First-principles data

r²SCAN gives Sc4Si3 in I-43d a magnetic moment per atom of 0.00 μB/atom.

AFQMC on the volume (with the RPA's size correction) gives FrK2As in Fm-3m, cubic a V0 (AFQMC) of 35.81 Å^3/atom, an AFQMC volume correction of -2.5 % and an auxiliary-field QMC bulk modulus B of 18 GPa.